At the RPBE at r²SCAN's lattice level, substitutional C on the B site next to substitutional S on the N site (C_B–S_N) in boron nitride (BN) (F4̄3m) (charge +1, C3v symmetry) shows an average C–N bond length over 3 bonds to the defect C of 1.465 Å.
According to r²SCAN with a full core hole, an O atom (of a hydroxyl; neighbours Zn at 2.04 Å (which has 6 O), Zn at 2.06 Å (4 O), In at 2.24 Å (6 O); H at 0.975 Å; 0.98 Å from the defect) at interstitial H (charge +1; as a hydroxyl; nearest metals Zn at 2.4 Å, Zn at 2.5 Å, Ga at 2.6 Å, In at 2.8 Å and Zn at 2.8 Å) in amorphous InGaZnO4 (cooled at 270 K/ps) (1 eV broadening, energy scale calibrated to ZnO's measured peak) (remark: such values missed their lab check; a learned potential made the glass; includes a lasting rearrangement of the glass) has a rising-edge energy at 0.25 Mb in the O K-edge absorption spectrum of 533.99 eV, a centroid energy of the O K-edge absorption spectrum between 528 and 548 eV of 539.31 eV and an oxygen K-shell absorption peak energy Ep (only peak) of 536.3 eV.
According to HSE06, Al on Si's site next to O on N's site in β-Si3N4 (P63/m) (in its lowest form at each charge) (remark: not checked against measurements) has a ΔEf (q = 0) at a hydrostatic volume change ΔV/V0 = -1.5% of 63 meV, a ΔEf (q = 0) at a hydrostatic volume change ΔV/V0 = +1.5% of -65 meV, a strain-induced shift in formation energy under -2% in-plane biaxial strain on (001), charge state q = 0 of 55 meV, a strain-induced shift in formation energy under +2% in-plane biaxial strain on (001), charge state q = 0 of -99 meV, a strain-induced shift in formation energy for the lowest-energy defect orientation, uniaxial stress along [100], -1% strain, q = 0 of -9 meV and a strain-induced shift in formation energy for the lowest-energy defect orientation, uniaxial stress along [100], +1% strain, q = 0 of -30 meV.
At the HSE06 ΔSCF on r²SCAN+rVV10 geometries level, a surface O atom (bonded to H and 2 Al, and to Al of the adsorbate; donating 2 H bonds to O; 0.2 Å above the adsorbate-free surface's top heavy atom) beside intact adsorbed Al(NMe2)3 on hydroxylated α-Al₂O₃(0001) (15.3 bridging OH/nm²) (coverage 0.73 per nm²) (remark: its lab check passed, but had no case like this) shows a BE(O 1s) relative to E_vac of the surface prior to adsorption (single-line experimental calibration) of 536.22 eV and a ΔEB(O 1s) relative to the substrate line of 2.07 eV.